Task: estimate the r²SCAN+rVV10 result for Rb2S6U2Zn (C2/m, no. 12).
Answer: density of states at the Fermi energy including spin-orbit interaction 0.19 per eV per atom